When an isolated slab with 4 metal-atom layers built from bulk P42/nmc HfO2 in the (001) orientation (indexed on a 3.6 × 3.6 × 5.2 Å cell, with 2 H2O taken up on each face per 25 Å² cell) is calculated with r2SCAN+rVV10 (remark: not checked against measurements; the film left that phase as it relaxed, and what it became depends on the search), the mean bond length of H2O bound to 1 cation (at the surface) is 2.30 Å and the mean Bader charge of H2O bound to 1 cation (at the surface) is 0.02 e.